Co (Fm-3m) (shear plane (111), shear direction [1-10], remaining stresses zero) was studied in PBEsol (remark: this method missed its lab check), where its τ_ideal (true shear stress, first peak) equals 7.36 GPa and its τ_ideal/G equals 0.081.
CoCl2* dissociation to CoCl* and Cl* on the Co/Si-terminated CoSi(100) surface with 13.7 preadsorbed Si atoms per nm² (surface cell area 1.17 nm²) was studied in r2SCAN+rVV10//rev-vdW-DF2 (remark: the same calculation in rev-vdW-DF2 missed its lab check on clean surfaces' barriers; the saddle has no imaginary mode on a rigid slab; the slab's lower magnetic state isn't used), where its transition-state energy referenced to the vapor-phase reactant equals -2.99 eV and its coverage-induced shift of the transition-state energy from its clean-surface value, both relative to the gas phase equals -0.31 eV.